DFT results

With GGA-PBEsol, we obtain for Pd8Zr (No. 139) a density of electronic states g(E) within roughly 0.2 eV on either side of the Fermi level of 0.944 states/eV per atom.

Calculations on ZrCo2Si2 (No. 139) (uniaxially strained by -2% along [100]) with TPSS yield a density of electronic states g(E) within roughly 0.2 eV on either side of the Fermi level of 0.467 states/eV per atom.

With EV93, we obtain for NbHf2S3Te3 (No. 156) ((0001) in-plane biaxial strain of -3%, no out-of-plane cell relaxation) a density of electronic states g(E) within roughly 0.2 eV on either side of the Fermi level of 0.501 states/eV per atom.

With r²SCAN, we obtain for HfScIr2 (Fm-3m) a density of electronic states g(E) within roughly 0.2 eV on either side of the Fermi level of 0.763 states/eV per atom and an average vF of 5.079 10⁵ m/s.

With rVV10, we obtain for TaNbPdSe6 (Cm) (on the lattice of TaNbPdS6) a density of electronic states g(E) within roughly 0.2 eV on either side of the Fermi level of 0.215 states/eV per atom.

With GW (G₀W₀@PBE), we obtain for Cl (No. 139) (remark: doubtful: the k-mesh, or the interpolation on it, may be too coarse) a density of electronic states g(E) within roughly 0.2 eV on either side of the Fermi level of 0.316 states/eV per atom and an average vF of 15.93 10⁵ m/s.

With r²SCAN, we obtain for ZnP2 (R3m) (-1% biaxial strain in the (11-20) plane) a density of electronic states g(E) within roughly 0.2 eV on either side of the Fermi level of 0.302 states/eV per atom, an average vF of 9.741 10⁵ m/s, an E_strain of 1.563 meV/atom and a direction-averaged in-plane stress σip (positive for tension) of -1.574 GPa.

Calculations on Ti5MnRh4 (P4/mmm) with TM yield a density of electronic states g(E) within roughly 0.2 eV on either side of the Fermi level of 0.709 states/eV per atom.

With TM, we obtain for Ti5C4 (No. 87) (constrained to the Ti5N4 lattice) a density of electronic states g(E) within roughly 0.2 eV on either side of the Fermi level of 0.268 states/eV per atom.

With r2SCAN+SOC, we obtain for Hf4Ru5Zn (P4/mmm) (at 5 GPa) a density of electronic states g(E) within roughly 0.2 eV on either side of the Fermi level of 0.329 states/eV per atom.

Calculations on D019 Co3W (+1.2% (0001) biaxial strain) with GGA-PBEsol yield a density of electronic states g(E) within roughly 0.2 eV on either side of the Fermi level of 0.756 states/eV per atom, a spin polarization ratio near the Fermi energy of -6.06 %, a max. atomic spin moment ms of 0.321 μ_B, an E_strain of 6.191 meV/atom and a direction-averaged in-plane stress σip (positive for tension) of 7.213 GPa.

Calculations on La2RhPdB2N2 (P-4m2) with GGA-PBEsol yield a density of electronic states g(E) within roughly 0.2 eV on either side of the Fermi level of 0.292 states/eV per atom, a Hill-averaged shear modulus GH of 74.94 GPa, a polycrystalline Young's modulus (Hill) of 196.3 GPa, an elastic tensor component C11 of 239.0 GPa, an elastic tensor component C12 of 131.2 GPa and an elastic tensor component C13 of 128.2 GPa.

With LAK, we obtain for Pd3Mg (No. 59) a density of electronic states g(E) within roughly 0.2 eV on either side of the Fermi level of 0.583 states/eV per atom.

Calculations on Rb2N2F (C2/m) (on the lattice of K2N2F) with r²SCAN yield a density of electronic states g(E) within roughly 0.2 eV on either side of the Fermi level of 0.403 states/eV per atom.

Calculations on UPd2Ge2 (I4/mmm) with HSE (remark: not the ground state) yield a density of electronic states g(E) within roughly 0.2 eV on either side of the Fermi level of 0.532 states/eV per atom, a spin polarization ratio near the Fermi energy of 9.79 % and a max. atomic spin moment ms of 2.699 μ_B. Experiment gives it an ordered moment of 2 μB (ThCr2Si2 type, for U).

With HISS+SOC, we obtain for W3Si2 (P4/mbm) (-2% biaxial strain in the (001) plane) a density of electronic states g(E) within roughly 0.2 eV on either side of the Fermi level of 0.354 states/eV per atom and a direction-averaged in-plane stress σip (positive for tension) of -7.740 GPa.

Calculations on Ti3NbCN3 (Amm2) with TM yield a density of electronic states g(E) within roughly 0.2 eV on either side of the Fermi level of 0.352 states/eV per atom.

With OFR2, we obtain for ZnCuYGe2 (No. 107) a density of electronic states g(E) within roughly 0.2 eV on either side of the Fermi level of 0.287 states/eV per atom.

With GGA-PBEsol, we obtain for PdIrCa (No. 74) (constrained to the CaIrNi lattice) a density of electronic states g(E) within roughly 0.2 eV on either side of the Fermi level of 0.539 states/eV per atom.

With BEEF-vdW, we obtain for Hf2RePt (P4/mmm) a density of electronic states g(E) within roughly 0.2 eV on either side of the Fermi level of 0.520 states/eV per atom and an average vF of 4.814 10⁵ m/s.

Calculations on PdMnLa4N4 (No. 65) with GGA-PBEsol yield a density of electronic states g(E) within roughly 0.2 eV on either side of the Fermi level of 0.265 states/eV per atom and a spin polarization ratio near the Fermi energy of -32.63 %.

With v2-sregTM, we obtain for NbSnS2Se2 (P-3m1) a density of electronic states g(E) within roughly 0.2 eV on either side of the Fermi level of 0.369 states/eV per atom.

With BLYP, we obtain for Zn4HfSc3 (No. 123) a density of electronic states g(E) within roughly 0.2 eV on either side of the Fermi level of 0.994 states/eV per atom.

Calculations on Zn6CuMn (No. 123) (+3% (001) biaxial strain) with OFR2 yield a density of electronic states g(E) within roughly 0.2 eV on either side of the Fermi level of 0.319 states/eV per atom, a spin polarization ratio near the Fermi energy of -19.77 % and a max. atomic spin moment ms of 3.196 μ_B.

With SCAN, we obtain for Al2Co (No. 139) (remark: doubtful: a missing or small moment may come from starting with too little spin, or none) a density of electronic states g(E) within roughly 0.2 eV on either side of the Fermi level of 0.503 states/eV per atom and an average vF of 3.113 10⁵ m/s.

With GGA-PBEsol, we obtain for B4NAsSb2 (No. 156) a density of electronic states g(E) within roughly 0.2 eV on either side of the Fermi level of 0.191 states/eV per atom.

With GGA-PBEsol, we obtain for MnCrAs2 (No. 31) (-0.5% (100) biaxial strain) a density of electronic states g(E) within roughly 0.2 eV on either side of the Fermi level of 0.530 states/eV per atom, a spin polarization ratio near the Fermi energy of -25.59 %, a max. atomic spin moment ms of 2.076 μ_B, an E_strain of 0.660 meV/atom and a direction-averaged in-plane stress σip (positive for tension) of -1.438 GPa.

Calculations on CoFe3Mn (No. 107) with r²SCAN yield a density of electronic states g(E) within roughly 0.2 eV on either side of the Fermi level of 0.673 states/eV per atom, a spin polarization ratio near the Fermi energy of -61.10 % and a max. atomic spin moment ms of 3.444 μ_B.

With r²SCAN, we obtain for Co2Ni2Ru3 (No. 166) (constrained to the Ru3Rh2Co2 lattice) a density of electronic states g(E) within roughly 0.2 eV on either side of the Fermi level of 1.169 states/eV per atom, a spin polarization ratio near the Fermi energy of -44.56 % and a max. atomic spin moment ms of 1.995 μ_B.

With HSE, we obtain for PdV2Ta6 (No. 71) (+1.5% [010] uniaxial strain, lateral dimensions fixed) a density of electronic states g(E) within roughly 0.2 eV on either side of the Fermi level of 0.658 states/eV per atom, an E_strain of 3.658 meV/atom and a uniaxial normal stress (compression negative) of 4.524 GPa.

Calculations on Pt2NiSi2 (P3m1) with DFT-LDA yield a density of electronic states g(E) within roughly 0.2 eV on either side of the Fermi level of 0.671 states/eV per atom.

With r²SCAN, we obtain for Cu2MoTi5 (No. 139) a density of electronic states g(E) within roughly 0.2 eV on either side of the Fermi level of 1.263 states/eV per atom.